Simulation summary

rev-vdW-DF2 run on the reaction Ru(cymene)(tmm)* → Ru(cymene)* + tmm* on Ru(0001) precovered with 5.0 H per nm², 1.59 nm² cell, cymene: p-cymene, tmm: trimethylenemethane (remark: this method missed its lab check on clean surfaces' barriers; the search may have missed a lower arrangement of the layer; the clean surface's value is doubtful; DFT didn't follow the whole path; it binds differently on the clean surface) finished: E_TS(covered) − E_TS(clean), both relative to the gas phase = -0.25 eV